First-principles data

clean Ru(0001) surface, reaction Hthd → C11H19O2* + H* (by C-H scission; Hthd = 2,2,6,6-tetramethyl-3,5-heptanedione (enol)), 1.57 nm² supercell by r2SCAN+rVV10 => Bader charge on the reacting Ru atom in the transition state 0.11 e, Bader charge on the reacting C atom in the transition state -0.18 e, Bader charge on the reacting H atom in the transition state -0.06 e